First-principles data

crystal  symmetry  system  theory  remark  surface energy [J/m²]  experiment
Pb4AuRh(100) surface  #97  14.2-Å-thick slab  GGA-PBEsol  doubtful: it includes the strain energy of another functional's geometry  0.5  -
Cu2SrO3(100) surface  #59  4.0-Å-thick slab  GGA-PBE  -  0.8  -
Cu2Au(11-20) surface  #164  4.2-Å-thick slab  PET-OMat-S (machine-learned potential)  -  1.3  -
fcc Ti(001) surface  -  12.3-Å-thick slab  GGA-PBEsol  -  1.8  Ti (P63/mmc): mean surface energy = 1.7 J/m²
BaLi2Si(100) surface  #59  9.3-Å-thick slab  GGA-PBE  -  0.6  -
rutile SnO2(001) surface  -  8.0-Å-thick slab  GGA-PBEsol  -  2.1  -
WNb2CN2(010) surface  #38  8.8-Å-thick slab  GGA-PBEsol  -  3.2  -
Pt3Gd(111) surface  #221  11.8-Å-thick slab  r²SCAN  -  1.6  -
NiCoSi4(110) surface  #141  3.8-Å-thick slab  GGA-PBE  -  1.5  -
Hf4C3N(11-20) surface  #166  6.6-Å-thick slab  SevenNet-l3i5 (machine-learned potential)  -  2.9  -
rhombohedral Sb(11-20) surface  #166  4.3-Å-thick slab  PET-MAD-S 1.6 (machine-learned potential)  -  0.3  -
FeCo(100) surface  #65  7.0-Å-thick slab  MACE-MPA-0 (machine-learned potential)  -  2.6  -
VLaN2F2(110) surface  #74  10.7-Å-thick slab  PET-MAD-S 1.6 (machine-learned potential)  -  0.7  -
MoW2Si6(001) surface  #21  19.9-Å-thick slab  r²SCAN  doubtful: it includes the strain energy of another functional's geometry  2.1  -
FeMnO2(001) surface  #141  6.7-Å-thick slab  GGA-PBE  -  0.4  -
SnZnO3(001) surface  #12  5.9-Å-thick slab  rigid-ion Morse (force field)  -  1.1  -
CaBa(110) surface  #221  16.4-Å-thick slab  GGA-PBEsol  -  0.4  -
AlGa4P2As3(11-20) surface  #160  3.9-Å-thick slab  GGA-PBEsol  -  0.6  -
wurtzite InN(11-20) surface  #186  9.0-Å-thick slab  r²SCAN  -  1.5  -
MnP-type PtSi(100) surface  -  11.2-Å-thick slab  PET-OMat-S (machine-learned potential)  -  1.3  -
CdHg4SeTe4(11-20) surface  #160  9.1-Å-thick slab  PET-OMAD-S (machine-learned potential)  -  0.2  -
InTlLi5(11-20) surface  #160  6.8-Å-thick slab  LDA  -  0.8  -
InPbTe2  R-3m  (11-20) surface, 6.8 Å film  PET-OMAD-S (machine-learned potential)  -  0.4  -
Na2TeO3  Pma2  (100) surface, 10.6 Å film  PET-OMAD-S (machine-learned potential)  -  0.4  -
ZnCdSSe(11-20) surface  #160  8.1-Å-thick slab  GGA-PBEsol  -  0.4  -
chalcopyrite AgInSe2  I-42d  (110) surface, 6.4 Å film  GGA-PBEsol  -  0.3  -
Zn3MgO4(010) surface  #8  4.9-Å-thick slab  r²SCAN  -  1.3  -
Ru(111) surface  #225  6.5-Å-thick slab  EAM (force field)  -  2.7  -
CoFe2Mn2(100) surface  #12  11.5-Å-thick slab  PET-OMat-S (machine-learned potential)  -  2.7  -
β-GaLiO2(100) surface  -  5.4-Å-thick slab  MACE-MPA-0 (machine-learned potential)  -  1.0  -
TaTiSi2(010) surface  #187  7.3-Å-thick slab  PET-OMAD-S (machine-learned potential)  -  2.0  -
FeNaAs(100) surface  #129  7.7-Å-thick slab  PET-MAD-S 1.6 (machine-learned potential)  -  1.2  -